With G0W0@ωB97X-D3(BJ)//ωB97X-D3(BJ), we obtain for gaseous Li(OH) (name: hydroxolithium) a vertical ionization energy from occupied level 1 (counted from the HOMO, degenerate levels as one) of 9.1 eV. With G0W0@ωB97X-D3(BJ)//ωB97X-D3(BJ), we obtain for gaseous Mo(iPr)F5 (name: pentafluoro(isopropyl)molybdenum) (remark: not checked against measurements) a vertical ionization energy from occupied level 1 (counted from the HOMO, degenerate levels as one) of 10.8 eV, a vertical ionization energy from occupied level 2 (counted from the HOMO, degenerate levels as one) of 13.3 eV, a vertical ionization energy from occupied level 3 (counted from the HOMO, degenerate levels as one) of 14.1 eV, a vertical ionization energy from occupied level 4 (counted from the HOMO, degenerate levels as one) of 14.3 eV, a vertical ionization energy from occupied level 5 (counted from the HOMO, degenerate levels as one) of 14.5 eV and a vertical ionization energy from occupied level 6 (counted from the HOMO, degenerate levels as one) of 14.7 eV. Calculations on gaseous Ti(OtBu)4 (name: tetrakis(tert-butoxo)titanium) with G0W0@ωB97X-D3(BJ)//ωB97X-D3(BJ) (remark: not checked against measurements) yield a vertical ionization energy from occupied level 1 (counted from the HOMO, degenerate levels as one) of 9.4 eV, a vertical ionization energy from occupied level 2 (counted from the HOMO, degenerate levels as one) of 9.6 eV, a vertical ionization energy from occupied level 3 (counted from the HOMO, degenerate levels as one) of 10.1 eV, a vertical ionization energy from occupied level 4 (counted from the HOMO, degenerate levels as one) of 10.4 eV, a vertical ionization energy from occupied level 5 (counted from the HOMO, degenerate levels as one) of 10.7 eV and a vertical ionization energy from occupied level 6 (counted from the HOMO, degenerate levels as one) of 12.2 eV. Calculations on gaseous MoCl3Br (name: bromotrichloromolybdenum) with G0W0@ωB97X-D3(BJ)//ωB97X-D3(BJ) (remark: not checked against measurements) yield a vertical ionization energy from occupied level 1 (counted from the HOMO, degenerate levels as one) of 9.1 eV, a vertical ionization energy from occupied level 2 (counted from the HOMO, degenerate levels as one) of 11.2 eV, a vertical ionization energy from occupied level 3 (counted from the HOMO, degenerate levels as one) of 11.6 eV, a vertical ionization energy from occupied level 4 (counted from the HOMO, degenerate levels as one) of 11.9 eV, a vertical ionization energy from occupied level 5 (counted from the HOMO, degenerate levels as one) of 12.2 eV and a vertical ionization energy from occupied level 6 (counted from the HOMO, degenerate levels as one) of 12.6 eV. Calculations on gaseous TiCl2(NMe2)2 (name: dichlorobis(dimethylamido)titanium) with G0W0@ωB97X-D3(BJ)//ωB97X-D3(BJ) (remark: not checked against measurements) yield a vertical ionization energy from occupied level 1 (counted from the HOMO, degenerate levels as one) of 9.0 eV, a vertical ionization energy from occupied level 2 (counted from the HOMO, degenerate levels as one) of 9.3 eV, a vertical ionization energy from occupied level 3 (counted from the HOMO, degenerate levels as one) of 11.0 eV, a vertical ionization energy from occupied level 4 (counted from the HOMO, degenerate levels as one) of 11.4 eV, a vertical ionization energy from occupied level 5 (counted from the HOMO, degenerate levels as one) of 11.9 eV and a vertical ionization energy from occupied level 6 (counted from the HOMO, degenerate levels as one) of 12.0 eV. With G0W0@ωB97X-D3(BJ)//ωB97X-D3(BJ), we obtain for gaseous SiCl3(OCH2CF3) (name: trichloro(2,2,2-trifluoroethoxy)silane) a vertical ionization energy from occupied level 1 (counted from the HOMO, degenerate levels as one) of 12.2 eV, a vertical ionization energy from occupied level 2 (counted from the HOMO, degenerate levels as one) of 12.3 eV, a vertical ionization energy from occupied level 3 (counted from the HOMO, degenerate levels as one) of 12.5 eV, a vertical ionization energy from occupied level 4 (counted from the HOMO, degenerate levels as one) of 12.9 eV, a vertical ionization energy from occupied level 5 (counted from the HOMO, degenerate levels as one) of 13.0 eV and a vertical ionization energy from occupied level 6 (counted from the HOMO, degenerate levels as one) of 13.3 eV. With G0W0@ωB97X-D3(BJ)//ωB97X-D3(BJ), we obtain for gaseous pyrazine a vertical ionization energy from occupied level 1 (counted from the HOMO, degenerate levels as one) of 9.9 eV, a vertical ionization energy from occupied level 2 (counted from the HOMO, degenerate levels as one) of 10.1 eV, a vertical ionization energy from occupied level 3 (counted from the HOMO, degenerate levels as one) of 11.7 eV, a vertical ionization energy from occupied level 4 (counted from the HOMO, degenerate levels as one) of 11.8 eV, a vertical ionization energy from occupied level 5 (counted from the HOMO, degenerate levels as one) of 14.0 eV and a vertical ionization energy from occupied level 6 (counted from the HOMO, degenerate levels as one) of 14.6 eV. With G0W0@ωB97X-D3(BJ)//ωB97X-D3(BJ), we obtain for gaseous ZnH(hmds) (name: (bis(trimethylsilyl)amido)hydridozinc) a vertical ionization energy from occupied level 1 (counted from the HOMO, degenerate levels as one) of 8.9 eV. Calculations on gaseous ZnMe(CH2tBu) (name: methyl(neopentyl)zinc) with G0W0@ωB97X-D3(BJ)//ωB97X-D3(BJ) yield a vertical ionization energy from occupied level 1 (counted from the HOMO, degenerate levels as one) of 9.0 eV. With G0W0@ωB97X-D3(BJ)//ωB97X-D3(BJ), we obtain for gaseous IrCl3(OH) (name: trichloro(hydroxo)iridium) (remark: not checked against measurements) a vertical ionization energy from occupied level 1 (counted from the HOMO, degenerate levels as one) of 10.7 eV, a vertical ionization energy from occupied level 2 (counted from the HOMO, degenerate levels as one) of 11.0 eV, a vertical ionization energy from occupied level 3 (counted from the HOMO, degenerate levels as one) of 11.0 eV, a vertical ionization energy from occupied level 4 (counted from the HOMO, degenerate levels as one) of 11.0 eV, a vertical ionization energy from occupied level 5 (counted from the HOMO, degenerate levels as one) of 11.3 eV and a vertical ionization energy from occupied level 6 (counted from the HOMO, degenerate levels as one) of 11.6 eV. With G0W0@ωB97X-D3(BJ)//ωB97X-D3(BJ), we obtain for gaseous NiI(NH2) (name: amidoiodonickel) (remark: not checked against measurements) a vertical ionization energy from occupied level 1 (counted from the HOMO, degenerate levels as one) of 9.3 eV, a vertical ionization energy from occupied level 2 (counted from the HOMO, degenerate levels as one) of 9.3 eV, a vertical ionization energy from occupied level 3 (counted from the HOMO, degenerate levels as one) of 9.4 eV, a vertical ionization energy from occupied level 4 (counted from the HOMO, degenerate levels as one) of 9.4 eV, a vertical ionization energy from occupied level 5 (counted from the HOMO, degenerate levels as one) of 10.3 eV and a vertical ionization energy from occupied level 6 (counted from the HOMO, degenerate levels as one) of 10.5 eV. Calculations on gaseous InBrI (name: bromoiodoindium) with G0W0@ωB97X-D3(BJ)//ωB97X-D3(BJ) (remark: not checked against measurements) yield a vertical ionization energy from occupied level 1 (counted from the HOMO, degenerate levels as one) of 8.5 eV, a vertical ionization energy from occupied level 2 (counted from the HOMO, degenerate levels as one) of 10.0 eV, a vertical ionization energy from occupied level 3 (counted from the HOMO, degenerate levels as one) of 10.8 eV, a vertical ionization energy from occupied level 4 (counted from the HOMO, degenerate levels as one) of 10.9 eV, a vertical ionization energy from occupied level 5 (counted from the HOMO, degenerate levels as one) of 11.6 eV and a vertical ionization energy from occupied level 6 (counted from the HOMO, degenerate levels as one) of 13.4 eV. With G0W0@ωB97X-D3(BJ)//ωB97X-D3(BJ), we obtain for gaseous GaFCl2 (name: dichlorofluorogallium) a vertical ionization energy from occupied level 1 (counted from the HOMO, degenerate levels as one) of 12.6 eV. Calculations on gaseous AsH(NEtMe)2 (name: bis(ethylmethylamino)arsine) with G0W0@ωB97X-D3(BJ)//ωB97X-D3(BJ) yield a vertical ionization energy from occupied level 1 (counted from the HOMO, degenerate levels as one) of 7.9 eV, a vertical ionization energy from occupied level 2 (counted from the HOMO, degenerate levels as one) of 8.9 eV, a vertical ionization energy from occupied level 3 (counted from the HOMO, degenerate levels as one) of 9.5 eV, a vertical ionization energy from occupied level 4 (counted from the HOMO, degenerate levels as one) of 11.9 eV, a vertical ionization energy from occupied level 5 (counted from the HOMO, degenerate levels as one) of 12.5 eV and a vertical ionization energy from occupied level 6 (counted from the HOMO, degenerate levels as one) of 13.1 eV. Calculations on gaseous As(OEt)3 (name: triethoxyarsine) with G0W0@ωB97X-D3(BJ)//ωB97X-D3(BJ) yield a vertical ionization energy from occupied level 1 (counted from the HOMO, degenerate levels as one) of 9.7 eV, a vertical ionization energy from occupied level 2 (counted from the HOMO, degenerate levels as one) of 10.4 eV, a vertical ionization energy from occupied level 3 (counted from the HOMO, degenerate levels as one) of 10.6 eV, a vertical ionization energy from occupied level 4 (counted from the HOMO, degenerate levels as one) of 11.0 eV, a vertical ionization energy from occupied level 5 (counted from the HOMO, degenerate levels as one) of 11.3 eV and a vertical ionization energy from occupied level 6 (counted from the HOMO, degenerate levels as one) of 11.8 eV. Calculations on gaseous Mg(SH) (name: (sulfanyl)magnesium) with G0W0@ωB97X-D3(BJ)//ωB97X-D3(BJ) (remark: not checked against measurements) yield a vertical ionization energy from occupied level 1 (counted from the HOMO, degenerate levels as one) of 7.5 eV, a vertical ionization energy from occupied level 2 (counted from the HOMO, degenerate levels as one) of 9.2 eV, a vertical ionization energy from occupied level 3 (counted from the HOMO, degenerate levels as one) of 10.2 eV, a vertical ionization energy from occupied level 4 (counted from the HOMO, degenerate levels as one) of 10.7 eV, a vertical ionization energy from occupied level 5 (counted from the HOMO, degenerate levels as one) of 13.3 eV and a vertical ionization energy from occupied level 6 (counted from the HOMO, degenerate levels as one) of 21.3 eV. Calculations on gaseous Sn(tBu)(NMe2)3 (name: (tert-butyl)tris(dimethylamido)tin) with G0W0@ωB97X-D3(BJ)//ωB97X-D3(BJ) yield a vertical ionization energy from occupied level 1 (counted from the HOMO, degenerate levels as one) of 7.7 eV. Calculations on gaseous Ni(CO)3(N2) (name: tricarbonyl(dinitrogen)nickel) with G0W0@ωB97X-D3(BJ)//ωB97X-D3(BJ) (remark: not checked against measurements) yield a vertical ionization energy from occupied level 1 (counted from the HOMO, degenerate levels as one) of 8.2 eV, a vertical ionization energy from occupied level 2 (counted from the HOMO, degenerate levels as one) of 8.2 eV, a vertical ionization energy from occupied level 3 (counted from the HOMO, degenerate levels as one) of 9.1 eV, a vertical ionization energy from occupied level 4 (counted from the HOMO, degenerate levels as one) of 14.8 eV, a vertical ionization energy from occupied level 5 (counted from the HOMO, degenerate levels as one) of 15.8 eV and a vertical ionization energy from occupied level 6 (counted from the HOMO, degenerate levels as one) of 16.1 eV. Calculations on gaseous RhCp2 (name: bis(cyclopentadienyl)rhodium) with G0W0@ωB97X-D3(BJ)//ωB97X-D3(BJ) (remark: not checked against measurements) yield a vertical ionization energy from occupied level 1 (counted from the HOMO, degenerate levels as one) of 5.0 eV, a vertical ionization energy from occupied level 2 (counted from the HOMO, degenerate levels as one) of 7.8 eV, a vertical ionization energy from occupied level 3 (counted from the HOMO, degenerate levels as one) of 8.2 eV, a vertical ionization energy from occupied level 4 (counted from the HOMO, degenerate levels as one) of 8.5 eV, a vertical ionization energy from occupied level 5 (counted from the HOMO, degenerate levels as one) of 8.6 eV and a vertical ionization energy from occupied level 6 (counted from the HOMO, degenerate levels as one) of 8.9 eV. Calculations on gaseous GeH3(SiMe3) (name: (trimethylsilyl)germane) with G0W0@ωB97X-D3(BJ)//ωB97X-D3(BJ) yield a vertical ionization energy from occupied level 1 (counted from the HOMO, degenerate levels as one) of 9.7 eV, a vertical ionization energy from occupied level 2 (counted from the HOMO, degenerate levels as one) of 11.1 eV, a vertical ionization energy from occupied level 3 (counted from the HOMO, degenerate levels as one) of 11.9 eV, a vertical ionization energy from occupied level 4 (counted from the HOMO, degenerate levels as one) of 13.7 eV, a vertical ionization energy from occupied level 5 (counted from the HOMO, degenerate levels as one) of 14.0 eV and a vertical ionization energy from occupied level 6 (counted from the HOMO, degenerate levels as one) of 14.6 eV. Calculations on gaseous SiHBr2I (name: dibromoiodosilane) with G0W0@ωB97X-D3(BJ)//ωB97X-D3(BJ) yield a vertical ionization energy from occupied level 1 (counted from the HOMO, degenerate levels as one) of 10.3 eV, a vertical ionization energy from occupied level 2 (counted from the HOMO, degenerate levels as one) of 11.1 eV, a vertical ionization energy from occupied level 3 (counted from the HOMO, degenerate levels as one) of 11.6 eV, a vertical ionization energy from occupied level 4 (counted from the HOMO, degenerate levels as one) of 13.1 eV, a vertical ionization energy from occupied level 5 (counted from the HOMO, degenerate levels as one) of 13.6 eV and a vertical ionization energy from occupied level 6 (counted from the HOMO, degenerate levels as one) of 14.0 eV. Calculations on gaseous Ni(CO)2(NCMe) (name: (acetonitrile)dicarbonylnickel) with G0W0@ωB97X-D3(BJ)//ωB97X-D3(BJ) (remark: not checked against measurements) yield a vertical ionization energy from occupied level 1 (counted from the HOMO, degenerate levels as one) of 8.2 eV, a vertical ionization energy from occupied level 2 (counted from the HOMO, degenerate levels as one) of 8.2 eV, a vertical ionization energy from occupied level 3 (counted from the HOMO, degenerate levels as one) of 8.6 eV, a vertical ionization energy from occupied level 4 (counted from the HOMO, degenerate levels as one) of 8.7 eV, a vertical ionization energy from occupied level 5 (counted from the HOMO, degenerate levels as one) of 12.4 eV and a vertical ionization energy from occupied level 6 (counted from the HOMO, degenerate levels as one) of 12.6 eV. Calculations on gaseous InH2F (name: fluorodihydridoindium) with G0W0@ωB97X-D3(BJ)//ωB97X-D3(BJ) yield a vertical ionization energy from occupied level 1 (counted from the HOMO, degenerate levels as one) of 11.5 eV. With G0W0@ωB97X-D3(BJ)//ωB97X-D3(BJ), we obtain for gaseous NbCl4(OiPr) (name: tetrachloro(isopropoxo)niobium) (remark: not checked against measurements) a vertical ionization energy from occupied level 1 (counted from the HOMO, degenerate levels as one) of 10.8 eV, a vertical ionization energy from occupied level 2 (counted from the HOMO, degenerate levels as one) of 11.3 eV, a vertical ionization energy from occupied level 3 (counted from the HOMO, degenerate levels as one) of 11.6 eV, a vertical ionization energy from occupied level 4 (counted from the HOMO, degenerate levels as one) of 11.8 eV, a vertical ionization energy from occupied level 5 (counted from the HOMO, degenerate levels as one) of 12.5 eV and a vertical ionization energy from occupied level 6 (counted from the HOMO, degenerate levels as one) of 12.9 eV. With G0W0@ωB97X-D3(BJ)//ωB97X-D3(BJ), we obtain for gaseous Mn(MeCp) (name: (methylcyclopentadienyl)manganese) (remark: not checked against measurements) a vertical ionization energy from occupied level 1 (counted from the HOMO, degenerate levels as one) of 6.9 eV, a vertical ionization energy from occupied level 2 (counted from the HOMO, degenerate levels as one) of 8.1 eV, a vertical ionization energy from occupied level 3 (counted from the HOMO, degenerate levels as one) of 8.3 eV, a vertical ionization energy from occupied level 4 (counted from the HOMO, degenerate levels as one) of 8.6 eV, a vertical ionization energy from occupied level 5 (counted from the HOMO, degenerate levels as one) of 8.8 eV and a vertical ionization energy from occupied level 6 (counted from the HOMO, degenerate levels as one) of 11.9 eV. Calculations on gaseous Ru(acac)(cod) (name: (acetylacetonato)(1,5-cyclooctadiene)ruthenium) with G0W0@ωB97X-D3(BJ)//ωB97X-D3(BJ) (remark: not checked against measurements) yield a vertical ionization energy from occupied level 1 (counted from the HOMO, degenerate levels as one) of 6.9 eV, a vertical ionization energy from occupied level 2 (counted from the HOMO, degenerate levels as one) of 7.4 eV, a vertical ionization energy from occupied level 3 (counted from the HOMO, degenerate levels as one) of 7.8 eV, a vertical ionization energy from occupied level 4 (counted from the HOMO, degenerate levels as one) of 7.9 eV, a vertical ionization energy from occupied level 5 (counted from the HOMO, degenerate levels as one) of 8.0 eV and a vertical ionization energy from occupied level 6 (counted from the HOMO, degenerate levels as one) of 8.1 eV. With G0W0@ωB97X-D3(BJ)//ωB97X-D3(BJ), we obtain for gaseous RhCp(C4H6) (name: (butadiene)(cyclopentadienyl)rhodium) (remark: not checked against measurements) a vertical ionization energy from occupied level 1 (counted from the HOMO, degenerate levels as one) of 7.2 eV, a vertical ionization energy from occupied level 2 (counted from the HOMO, degenerate levels as one) of 8.2 eV, a vertical ionization energy from occupied level 3 (counted from the HOMO, degenerate levels as one) of 8.4 eV, a vertical ionization energy from occupied level 4 (counted from the HOMO, degenerate levels as one) of 8.8 eV, a vertical ionization energy from occupied level 5 (counted from the HOMO, degenerate levels as one) of 10.1 eV and a vertical ionization energy from occupied level 6 (counted from the HOMO, degenerate levels as one) of 10.5 eV. With G0W0@ωB97X-D3(BJ)//ωB97X-D3(BJ), we obtain for gaseous Fe(CO)3(thf) (name: tricarbonyl(tetrahydrofuran)iron) (remark: not checked against measurements) a vertical ionization energy from occupied level 1 (counted from the HOMO, degenerate levels as one) of 6.6 eV, a vertical ionization energy from occupied level 2 (counted from the HOMO, degenerate levels as one) of 6.9 eV, a vertical ionization energy from occupied level 3 (counted from the HOMO, degenerate levels as one) of 7.4 eV, a vertical ionization energy from occupied level 4 (counted from the HOMO, degenerate levels as one) of 7.9 eV, a vertical ionization energy from occupied level 5 (counted from the HOMO, degenerate levels as one) of 8.3 eV and a vertical ionization energy from occupied level 6 (counted from the HOMO, degenerate levels as one) of 11.7 eV. Calculations on gaseous Mg(EtCp)(NH2) (name: amido(ethylcyclopentadienyl)magnesium) with G0W0@ωB97X-D3(BJ)//ωB97X-D3(BJ) yield a vertical ionization energy from occupied level 1 (counted from the HOMO, degenerate levels as one) of 8.3 eV. Calculations on gaseous AlH3(CO) (name: carbonyltrihydridoaluminium) with G0W0@ωB97X-D3(BJ)//ωB97X-D3(BJ) yield a vertical ionization energy from occupied level 1 (counted from the HOMO, degenerate levels as one) of 11.1 eV.